| compound | space group | system | functional | remark | net spin moment [μB/atom] | observed |
|---|---|---|---|---|---|---|
| Bi2Mn2Fe2O9 | P21/c | - | PBE+U | - | 0.00 | - |
| CaMn2Pb2 | I4/mmm | spins alternating (110) planes | r2SCAN+rVV10 | - | 0.00 | - |
| Ti4Rh5Ni | P4/mmm | - | GGA-PBEsol | - | 0.02 | - |
| Zr11VO24 | Pmm2 | - | r²SCAN | - | 0.03 | - |
| KLaRu2O6 | P4/mmm | -1.2% uniaxial strain along [001] | GGA-PBE | doubtful | 0.04 | - |
| Fe2Pd | C2/m | - | GGA-PBEsol | not the ground state | 0.00 | - |
| VO2 | I4/m | - | GGA-PBE | - | 0.33 | - |
| MgMnTe2 | P-3m1 | - | PBE+U | not the ground state | 1.25 | - |
| O4TaTi | Cmmm | - | GGA-PBEsol | - | 0.10 | - |
| Ba2NbO6Ru | P4/mmm | - | SCAN | - | 0.00 | - |
| AuNiO6Y2 | P2_1/c | - | PBE+U | - | 0.10 | - |
| NaS2V | C2/m | +1.5% biaxial strain in the (001) plane | GGA-PBEsol | - | 0.00 | - |
| Co2FeNi | P4/mmm | on the lattice of FePt2Ni | RPBE | - | 1.79 | - |
| Ca2NbO6Ru | P4/mmm | - | GGA-PBE | - | 0.11 | - |
| Co3In2O2 | R-3m | - | GGA-PBEsol | - | 0.09 | - |
| AlMo4S8 | F-43m | at 1.5 GPa | GGA-PBEsol | doubtful: the smearing may have much effect on the result | 0.03 | - |
| ilmenite-type manganese metagermanate | - | -2.4% uniaxial strain along [0001] | revTPSS | - | 0.00 | - |
| CoFe6Pt | P4/mmm | - | GGA-PBEsol | - | 2.26 | - |
| Hf2TiVO8 | Pm | - | r²SCAN | - | 0.08 | - |
| CoMnSeTe | - | ultrathin sheet | revPBE | doubtful | 0.44 | - |
| CrTiNbN3 | P-3m1 | - | WC | - | 0.34 | - |
| MnP-type FeP | Pnma | -3% biaxial strain in the (010) plane, other dimensions held | GGA-PBE | - | 0.00 | - |
| HfO8TiV2 | Cm | +1.2% biaxial strain in the (010) plane | GGA-PBEsol | - | 0.17 | - |
| bcc iron | Im-3m | - | GGA-PBE | - | 2.17 | saturation moment per atom 2.218 μB |